Simulation summary

According to SevenNet-0 (machine-learned potential), the V-Ag compound VAg$_{5}$ (space group #10) has a bulk modulus of 98 GPa. At the DFT (LDA) level, CdZn$_{2}$Se$_{3}$ (cadmium zinc selenide) (space group #156) shows a computed smallest direct gap of 0.495 eV.